{"formula": "KIO2F2", "sg": "Pca21", "case": "(100) surface, 8.3 Å film", "xc": "PBEsol", "surface energy [J/m²]": 0.22}
{"formula": "PbCO2Cl", "sg": "C2/m", "case": "I substituting for Cl, 1 in 8", "xc": "r2SCAN", "substitution energy [eV]": 1.09}
{"formula": "Mg6S5Te", "sg": "C222", "xc": "PBEsol0", "theoretical band gap [eV]": 4.02}
{"formula": "Nb8CN3", "sg": "P-3m1", "xc": "BEEF-vdW", "density of states within about 0.4 eV of the Fermi level [states/eV per atom]": 0.440}
{"formula": "Ba2AgSbO6", "sg": "I4/m", "xc": "LAK", "theoretical band gap [eV]": 0.90}
{"formula": "intermetallic Sc5PtNi4", "sg": "P4/mmm", "xc": "r2SCAN+rVV10", "density of states within about 0.2 eV of the Fermi level [states/eV per atom]": 0.678}
{"formula": "intermetallic Au8AgZn6", "case": "slab cut parallel to the (0001) plane, thickness: approx. 11 Å, indexing: ordered cell, substitution: Ni for outermost Au", "xc": "HSE06", "theoretical band gap [eV]": 0.00}
{"formula": "RuIr2Co2", "case": "(0001) film, about 10 Å thick (on the ordered crystal's own axes)", "xc": "r2SCAN", "remark": "doubtful: the cell isn't fully relaxed", "magnetic moment [μB per atom]": 1.23}
{"formula": "Ta4W5Mo", "sg": "P4/mmm", "xc": "PET-MAD-S 1.6 (machine-learned potential)", "formation energy [eV per atom]": -0.07}
{"formula": "cobalt nickel tungsten phosphide CoNiW2P4", "sg": "P-3m1", "case": "(10-10) surface, 8.6 Å slab", "xc": "PBEsol", "density of states within about 0.2 eV of the Fermi level [states/eV per atom]": 0.530}
{"formula": "(11-20)-oriented Hf2CSb surface", "sg": "R-3m", "case": "6.8 Å slab", "xc": "HSE06", "density of states within about 0.2 eV of the Fermi level [states/eV per atom]": 0.352}
{"formula": "rock-salt PbTe", "sg": "Fm-3m", "case": "Ru substituting for Pb, 1 in 16", "xc": "r2SCAN", "remark": "doubtful: two programs disagree under PBEsol", "substitution energy [eV]": 2.81}
{"formula": "Ge2PtSe2Te2", "case": "Ga substituting for Ge in a sheet, 1 in 10", "xc": "PBEsol", "remark": "doubtful", "work function [eV]": 5.44}
{"formula": "(010)-oriented intermetallic V2Rh3 surface", "sg": "Immm", "case": "3.6 Å slab", "xc": "HSE06", "density of states within about 0.2 eV of the Fermi level [states/eV per atom]": 0.507}
{"formula": "intermetallic YTi2Pd9", "sg": "P4/mmm", "case": "neutral Y-on-Pd antisite (site 3 of 4), supercell of 24 atoms", "xc": "r2SCAN+SOC", "density of states within about 0.4 eV of the Fermi level [states/eV per atom]": 0.448}
{"formula": "scandium bismuth selenide Sc6BiSe3", "sg": "P21/m", "case": "(010) surface, 5.8 Å slab", "xc": "HSE06", "density of states within about 0.2 eV of the Fermi level [states/eV per atom]": 0.555}
{"formula": "strontium gallium oxide Sr3GaO", "sg": "Pm-3m", "xc": "BLYP", "volume [Å³ per atom]": 28.5}
{"formula": "(110)-oriented intermetallic CaLaNiCu surface", "sg": "Amm2", "case": "7.1 Å slab", "xc": "optPBE-vdW", "density of states within about 0.2 eV of the Fermi level [states/eV per atom]": 0.704}
{"formula": "scandium vanadium boride ScV2B6", "sg": "P6/mmm", "case": "(10-10) surface, 18.1 Å slab", "xc": "r2SCAN+D3(BJ)-ATM", "theoretical band gap [eV]": 0.00}
{"formula": "PdAl", "sg": "P213", "case": "Ag substituting for Pd, 1 in 16", "xc": "r2SCAN+rVV10", "density of states within about 0.4 eV of the Fermi level [states/eV per atom]": 0.209}
{"formula": "(010)-oriented Bi3AsSe3 surface", "sg": "P21/m", "case": "10.5 Å slab", "xc": "MACE-MPA-0+D3(BJ) (machine-learned potential)", "surface energy [J/m²]": 0.58}
{"formula": "(11-20)-oriented Zn3MgS3Se surface", "sg": "P3m1", "case": "5.8 Å slab", "xc": "PBEsol", "ionization energy [eV]": 6.00}
{"formula": "CoPt2Ni2", "sg": "R3m", "xc": "PBEsol+DMFT", "theoretical band gap [eV]": 0.00}
{"formula": "intermetallic Hf2In5", "sg": "P4/mbm", "xc": "HSE06", "density of states within about 0.4 eV of the Fermi level [states/eV per atom]": 0.426}